Computed values

| crystal | symmetry | system | theory | remark | base-10 logarithm of the solid solubility of argon at 100 °C in atoms per matrix atom | base-10 logarithm of the solid solubility of argon at 400 °C in atoms per matrix atom | base-10 logarithm of the solid solubility of argon at 800 °C in atoms per matrix atom |
|---|---|---|---|---|---|---|---|
| WN | Pm-3m | interstitial Ar, Ar takes a site of N and pushes that atom out, under 1 bar of Ar, if no compound forms | r2SCAN+rVV10 on rescaled r2SCAN geometries | not checked against measurements; the lowest interstitial has a host atom off its site, which may take a high barrier to reach; in the undisturbed crystal it would dissolve less, bind to vacancies much more strongly and perhaps move faster; the small cell strains the interstitial, raising its energy | -128.4 | -73.9 | -48.6 |
| PtAl2 | Fm-3m | point defect Ar_{i}, Ar occupying the site of a dislodged Pt atom, at 1 bar Ar partial pressure, if no compound precipitates | r2SCAN | not checked against measurements; the lowest interstitial has a host atom off its site, which may take a high barrier to reach; in the undisturbed crystal it would dissolve less, bind to vacancies much more strongly and perhaps move faster | -69.6 | -41.1 | -27.9 |